DFT results

* MgPdSn3 (C2/m): r²SCAN principal component of the electric field gradient at the magnesium site 2.02 ×10²¹ V/m², asymmetry parameter of the electric field gradient at Mg 0.49, magnitude of e²qQ/h at the Mg site 9.71 MHz, highest Mg NQR frequency 2.79 MHz, principal component of the electric field gradient at the palladium site 1.99 ×10²¹ V/m², asymmetry parameter of the electric field gradient at Pd 0.16
* CsTlCl2 (R-3m): r2SCAN+rVV10 shifted to the HSE06 gap refractive index for 589 nm light polarised normal to the c axis 1.84, index of refraction along c at a wavelength of 589 nm 1.83
* AgMgSnSe4 (Imma): r2SCAN+rVV10 L* 50, CIE 1976 a* coordinate 2, CIELAB b* -9, C* 9
* monoclinic SrYb4Si5O17 (P21/m): r²SCAN density of states effective mass for electrons 26 m₀, effective conduction band density of states (300 K) 3.3e+21 per cm³, energy offset of the next same-spin conduction band 0.00 eV, valence-band hole effective mass 20 m₀, density-of-states mass md* for holes 12 m₀, NV (300 K) 1e+21 per cm³
* monoclinic BaInSe2 (P21/c): r2SCAN+rVV10 ΔHf -1.4 eV atom⁻¹
* orthorhombic Ca2Au3 (Immm): r²SCAN avg. Bader charge (Ca) 1.43 e, avg. Bader charge (Au) -0.95 e
* tetragonal La2IrPt3Sn4 (P-4m2): r²SCAN Fermi-level density of states g(EF) in the presence of SOC 0.55 per eV per atom
* triclinic C13H15N3O2 (P-1): r2SCAN+rVV10 shifted to the HSE06 gap n(589 nm) at 12° from the a axis 1.56, RI at 589 nm (vibration direction 38° from b) 1.85, principal refractive index at 589 nm (axis inclined 25° to c) 2.12